HSEsol predicts that an isolated sheet of Pb$_2$Sn$_2$I$_3$Br$_5$ (remark: doubtful: it includes the strain energy of another functional's geometry) has an E$_{mix}$ (reference: PbSnBr$_4$ and PbSnI$_4$ sheets of the same type) of 0.284 meV atom⁻¹.
PET-OMat-S (machine-learned potential) gives a sheet of Pb2Sn2I7Br an E$_{mix}$ (reference: PbSnBr$_4$ and PbSnI$_4$ sheets of the same type) of 1.385 meV atom⁻¹.